When the reaction O-[C3H9Si]* + HfCl4 → O-HfCl3* + [C3H9Si]Cl at a full inhibitor layer of (dimethylamino)trimethylsilane (bound by SiMe3(NMe2) + H* → SiC3H9* + C2H7N; 2.8 per nm²) on wurtzite ZnO(0001) surface hydroxylated with 5.6 OH/nm² at bridging sites (A = 1.44 nm², P = 10 Pa) is calculated with transition-state theory on r²SCAN+rVV10 (remark: not checked against measurements; from a constrained structure, not a true saddle; the polar slab has an unscreened field; the top may be a constrained point on the way into the layer; with estimated vibrations), the Arrhenius activation energy of the surface reaction starting from the adsorbed state at 250 °C is 0.47 eV, the log₁₀ of the Arrhenius prefactor for the surface reaction starting from the adsorbed state, in s⁻¹, at 250 °C is 12.1, the log10(k/s⁻¹) from the adsorbed state at 250 °C is 7.6 and the log10 of the fraction of impinging molecules that react at 250 °C is -6.8.